DFT results

Q: What does DFT (r2SCAN) give for fcc Rh Σ7 (321)[-111] symmetrical tilt boundary containing Mn (one impurity atom per 0.81 nm²) (remark: this method missed its lab check)?
A: The segregation energy from a substitutional site in bulk Rh (negative if bound) (most stable site) is -0.07 eV.